| compound | symmetry | case | theory | remark | result |
|---|---|---|---|---|---|
| CaRh2B2(010) surface | Fddd, orthorhombic | d_slab = 6.9 Å | PBEsol | - | density of states within about 0.2 eV of the Fermi level 0.405 states/eV per atom |
| CuO(100) surface | I4/m, tetragonal | d_slab = 10.3 Å | HSE06 | - | density of states within about 0.2 eV of the Fermi level 0.431 states/eV per atom |
| Ru2Co3Ni2(010) surface | Cm, monoclinic | d_slab = 3.6 Å | HSE06 | - | density of states within about 0.2 eV of the Fermi level 0.224 states/eV per atom; spin polarisation near the Fermi level 3.61 %; largest spin moment on one atom 2.284 μB |
| Ta2Nb2Ru(110) surface | I4/mmm, tetragonal | d_slab = 4.5 Å | r2SCAN+rVV10 | - | density of states within about 0.2 eV of the Fermi level 1.212 states/eV per atom |
| ScTiIr(10-10) surface | P-62m, hexagonal | d_slab = 9.4 Å | vdW-DF3-opt1 | - | density of states within about 0.2 eV of the Fermi level 1.340 states/eV per atom |
| Pt5Ni7(001) surface | C2/m, monoclinic | d_slab = 11.0 Å | HISS | doubtful: the cells may be in different spin or electronic states, so their differences needn't come from the stated change | density of states within about 0.2 eV of the Fermi level 0.281 states/eV per atom; spin polarisation near the Fermi level -21.70 %; largest spin moment on one atom 1.299 μB |
| ScPd7As2(100) surface | I4/mmm, tetragonal | d_slab = 4.0 Å | r2SCAN+D3(BJ) | - | density of states within about 0.2 eV of the Fermi level 0.510 states/eV per atom |
| Ti2PtCuAl2(11-20) surface | P-6m2, hexagonal | d_slab = 6.5 Å | r2SCAN+SOC | - | density of states within about 0.2 eV of the Fermi level 0.948 states/eV per atom |
| Ru5Co | R32 | (10-10) surface, 5.3 Å film | PBEsol | doubtful | density of states within about 0.2 eV of the Fermi level 1.507 states/eV per atom; spin polarisation near the Fermi level -3.82 %; largest spin moment on one atom 1.539 μB |
| ZrCu2Sn(10-10) surface | P63/mmc, hexagonal | d_slab = 7.4 Å | PBEsol | - | density of states within about 0.2 eV of the Fermi level 0.471 states/eV per atom |
| ZrTaC2 | Pmmn | (010) surface, 6.8 Å film | BLYP | - | density of states within about 0.2 eV of the Fermi level 0.297 states/eV per atom |
| YbFe4Ge2(100) surface | P42/mnm, tetragonal | d_slab = 3.5 Å | HSE03 | - | density of states within about 0.2 eV of the Fermi level 0.451 states/eV per atom; spin polarisation near the Fermi level 1.74 %; largest spin moment on one atom 2.959 μB |